Calculated properties

compound & system & functional & remark & highest stable charge [e] & lowest stable charge [e] \\
\hline
zincite (ZnO) & Br$_\text{O}$ center & DD-RSH-CAM & a further charge may be stable; this method missed its lab check & 1 & 0.00 \\